DFT results

r²SCAN gives tetragonal TaO(AsO4) [P4/n] a volume of 12.4 Å³/atom.
r²SCAN predicts that tetragonal KCo2As2 [I4/mmm] has a phonon-limited resistivity at 300 K of 23.3 μΩ cm.
HSE gives trigonal K2Sn6Si2B19N19(PF6)F21 [P3] a calculated least direct gap of 4.77 eV, a calculated band gap with spin-orbit coupling of 4.71 eV, a density of 2.23 g/cm³ and an energy above competing phases of 58 meV/atom.
r²SCAN predicts that hexagonal Zn7O6S [P6_3] has a net moment of 0.00 μB/atom.
r2SCAN+rVV10 predicts that orthorhombic GeSe2 [Fdd2] has a shear modulus of 13 GPa and a Young's modulus of 32 GPa. As measured, GeSe2 (amorphous) has a shear modulus of 11 GPa and a Young's modulus of 27.5 GPa.
HSE gives orthorhombic Zn4In2As3I5 [Amm2] a calculated band gap of 2.00 eV.
r²SCAN gives monoclinic PtSnO4 [P2/m] (non-spin-polarized) a shear modulus of 91.9 GPa and a Young's modulus of 241 GPa.
r2SCAN, from the Fermi surface gives NbO2 [C2/m] a mean plasma frequency of 0.47 eV.
HSE predicts that tetragonal LiCdAl3Sb4 [P-42m] has a calculated band gap of 1.32 eV.
PBEsol, with the gap widened to HSE06's gives WSe2 [P-6m2] (carriers: electrons) an electronic permittivity with the gap widened to HSE06's of 11.1 and a static permittivity with the gap widened to HSE06's of 11.3.
G₀W₀@r2SCAN predicts that triclinic Fe2CoAs2P4 [P-1] (gap: G0W0, wavelength: 248, thickness: 500) has a calculated band gap by G0W0 to which the spectrum is moved of 0.66 eV.
r²SCAN predicts that the (013) surface of Mo2B [Fddd] has a surface energy of 3.06 J/m2.
r2SCAN+rVV10 gives Se2S [P21/c] (temperature: 300) a lattice thermal conductivity in its best direction at 300 K by the Boltzmann equation in r2SCAN of 2.90 W/(m K), a mean lattice thermal conductivity with one isotope of each element at 300 K by the Boltzmann equation in r2SCAN of 1.26 W/(m K), a share of the heat-carrying phonons' scattering that is by four-phonon collisions at 300 K by the Boltzmann equation in r2SCAN of 23.1 %, a free path beyond which half of the heat is carried at 300 K by the Boltzmann equation in r2SCAN of 7.3 nm, a lattice thermal conductivity along a at 300 K by the Boltzmann equation in r2SCAN of 2.90 W/(m K) and a lattice thermal conductivity along b at 300 K by the Boltzmann equation in r2SCAN of 0.44 W/(m K).
r2SCAN+rVV10 gives rhombohedral TlTmS2(0001) [R-3m] (remark: 4f levels left out) an ionization energy of 4.45 eV.
r²SCAN predicts that tetragonal Pd3CuZn5 [I4mm] has an energy of formation of -0.41 eV/atom.
r²SCAN predicts that rhombohedral Ta2NiBe3(0001) [R-3m] has a surface energy of 2.68 J/m2.